TASK predicts that V_O with added H near the a-Al2O3/a-InGaZn4O7 interface (0.1 Å into the amorphous Al2O3 from interface 1) (remark: one site in one model; one charge is only metastable; the glass itself may hold the carrier; the passivant doesn't stay bonded at the defect; a nearby site is lower; a lower state of another sort isn't counted; includes a wider rearrangement of the stack; its depth differs with its charge; the same calculation in HSE06 missed its lab check) has a transition level above valence band of amorphous InGaZn4O7 (+3/+2) of 3.10 eV.